Computed values

formula; case; method; remark; energy of the segregated solute minus that of the solute on a substitutional site in bulk NiSi₂ [eV]
P substituting for Si at the (111)[11̄0] Σ3 symmetric tilt grain boundary in fluorite-type NiSi₂; on the Si site under the strongest compression, 1 solute/0.88 nm²; r2SCAN; not checked against measurements; -0.10
As substituting for Si at the metastable form of the coincidence interface of Si-terminated NiSi2(111) with O-terminated α-quartz SiO2(0001); substitutional at the most loosely packed Si site, 0.88 nm² per solute, 7:4 supercell matching, rotation 19.1°, in-plane strain in SiO₂ of 2.4% and 2.4%; r2SCAN; "not checked against measurements; an idealized interface, with no sites tried inside the SiO2; the partner has distorted; the clean interface may be only metastable"; -1.33
S substituting for Ni at the coincidence interface of Si-terminated NiSi2(111) with N-terminated TiN(111); substituting on the most open Ni site, one solute atom per 0.88 nm², matched at 7:12 surface cells, rotated by 10.9°, TiN strained by -2.8% and -2.8%; r2SCAN; "not checked against measurements; an idealized interface, with no sites tried inside the TiN"; -3.48